When the rhombohedral V2IrC(11-20) surface in R3m (slab thickness = 5.6 Å) is calculated with GGA-PBEsol, the E_vac − EF is 4.3 eV.
We ran PBEsol+DMFT on Bi substituting for Nb (site 1 of 2) in NbS3-I in P-1 (1 in 8) and found that its largest lasting magnetic moment of any d shell in the paramagnetic regime is 0.093 Bohr magnetons and its largest instantaneous d-shell moment m_inst is 1.651 Bohr magnetons.
When a neutral antimony vacancy defect (Vac(Sb)) (site 5 of 7) in trigonal In2Al6AsSb7 in P3m1 (48 atoms per supercell, pure elements as reference) is calculated with LDA (remark: doubtful: it includes the strain energy of another functional's geometry), the E_form is 4.0 eV.
When monoclinic CsRbH2Br2Cl2 in C2 is calculated with vdW-DF-cx, the volume is 30 Å³/atom.
When a neutral Sb-on-Pd antisite (site 1 of 4) in Cr2Pd9Sb in P4/mmm (24-atom cell) is calculated with r²SCAN, the average outward relaxation of the first-neighbor shell around the defect is 0.004 Å and the maximum host-atom displacement is 0.021 Å.
We ran GGA-PBEsol on ScZrTiNbC4 in Imma and found that its ΔEf is -0.7 eV/atom.
When HfSnS2Se2 in P2/m is calculated with r²SCAN+D3(BJ), the theoretical E_gap is 0.0 eV.
When a silicon-on-carbon substitution (Si(C)) (site 5 of 6) in trigonal Cr3Ta2NbC6 in P3m1 (substituted fraction x = 1/24) is calculated with PET-OMat-S (machine-learned potential), the ΔE_sub is 0.6 eV.
We ran HSE on tetragonal Ti2WSi2 in P4/mbm and found that its volume is 15 Å³/atom.
When the trigonal RbLiSnF6(11-20) surface in P312 (slab thickness = 10.8 Å) is calculated with SOGGA, the theoretical E_gap is 2.4 eV.
We ran MVS on the (10-10) surface of Pd6Ge2S in P-62m (17.9 Å film) and found that its E_vac − EF is 4.6 eV.
We ran r²SCAN+SOC on a vanadium-on-tungsten substitution (next to 8 W) in tetragonal Ta4W5 in I4/mmm (substituted fraction x = 1/15) and found that its ΔE_sub is 0.3 eV.